Calculated properties

ZnGeMoO6 (space group P4_2nm) was studied in hybrid DFT (HSE06), where its calculated smallest direct gap equals 2.89 eV, its calculated band gap in the presence of spin-orbit coupling equals 2.89 eV, its mass density equals 5.87 g/cm³ and its energy relative to the most stable decomposition products equals 140 meV per atom.